Formula  Space group  Case  Method  Remark  Result
amorphous oxide of In and Zn in the atomic ratio 5:1  -  O atom (bonded to 4 In; 2.78 Å from the defect) at an O vacancy (charge +2; the missing O was bonded to 4 In; nearest metals In at 2.1 Å, In at 2.4 Å, In at 2.6 Å, In at 3.1 Å and In at 3.1 Å)  r2SCAN  such values missed their lab check; a learned potential made the glass  quadrupole coupling C_Q of ¹⁷O 3.19 MHz; field-gradient asymmetry η 0.56
hydroxylated monoclinic HfO2(-111), with 2.3 terminal OH, 2.3 bridging OH and 2.3 H2O per nm²  -  Mo atom (bonded to 6 F, and to 2 O of the surface) of intact adsorbed MoF6, coverage 0.76 per nm²  HSE06 ΔSCF on r2SCAN+rVV10 geometries  not checked against measurements; a bond of the surface opens; less sure, as electrons probably drifted into a level that the hole pulls down; less sure for a transition metal in a compound  core-level Mo 3d5/2 binding-energy shift (relative to Mo bonded to 6 F in gaseous MoF6) -4.26 eV
Ga DB (N_3 back-bonds) with added S, Si3N4 on polar GaN, near-interface  -  at a depth of 0.6 Å in GaN, measured from interface 1 between its Ga face (0001) and Si3N4  HISS  one site in one model; a metastable level in HSE06; a lower structure may be missing; the passivant also bonds to other atoms; its rebonding leaves an atom further out short of a bond; the same calculation in HSE06 missed its lab check  transition level above valence band of GaN (+1/0) 2.49 eV
cubic Y2O3  -  Hf substituting for Y (Hf_Y), charge -1, on the Y site with 6 O at 2.25 to 2.33 Å, atom: O with 3 Y at 2.19 to 2.27 Å and 1 Hf at 2.76 Å, 2.8 Å from the defect  HSE06 ΔSCF on r2SCAN geometries  such values missed their lab check  core-level O 1s binding-energy shift (relative to the perfect crystal) -0.82 eV
V-doped Si3Ge (P-4m2, 2.08% of Si sites substituted, 7.5×10²⁰ cm⁻³)  -  long-range-ordered alloy, q = 0 dopant with periodic images, nearest neighbors 2 Si and 2 Ge, r2SCAN lattice of the undoped host, site point group mm2, no SOC  r2SCAN  not checked against measurements; another form is close in energy, and other methods may prefer it  mean energy of the majority-spin V d level in the valence band (above the valence band edge) -0.58 eV; bottom of the majority-spin V d level in the valence band (above the valence band edge) -1.29 eV; top of the majority-spin V d level in the valence band (above the valence band edge) -0.23 eV; filling of the majority-spin V d level in the valence band 100 %; share on V of the majority-spin V d level in the valence band 51 %
wurtzite GaN  P63mc  Ge–Li defect pair (Ge_Ga–Li_Ga), total magnetization (μB): 1 for q = 0, 0 for q = -1  HISS  this method missed its lab check  transition level above valence band (0/-1) 1.23 eV; transition level below conduction band (0/-1) 2.83 eV
the gas-phase protolysis Ir(EtCp)(CO)2 + HI → IrI(CO)2 + EtCpH  -  EtCpH: 1-ethylcyclopentadiene  transition-state theory with Eckart tunneling on ωB97M-V//ωB97X-D3(BJ)  this method missed its lab check on rates  log10 of the rate constant in cm³ molecule⁻¹ s⁻¹ (100 °C, high-pressure limit) -28.0; log10 of the rate constant in cm³ molecule⁻¹ s⁻¹ (200 °C, high-pressure limit) -25.1; log10 of the rate constant in cm³ molecule⁻¹ s⁻¹ (300 °C, high-pressure limit) -23.1; log10 of the rate constant in cm³ molecule⁻¹ s⁻¹ (400 °C, high-pressure limit) -21.7
α-Al2O3(0001) hydroxylated to 15.3 bridging OH/nm²  -  reaction O-Al(NMe2)2* + H2O → O-Al(NMe2)(OH)* + HNMe2 (co-reactant's ligand exchange; following O-H* + Al(NMe2)3 → O-Al(NMe2)2* + HNMe2; the grafted Al is bonded to one O and one OH of the surface), cell area 1.37 nm²  r2SCAN+rVV10  -  theoretical gap of the thin slab with its surface states (before the step) 3.70 eV; theoretical gap of the thin slab with its surface states (after the step, with any gaseous product gone) 3.94 eV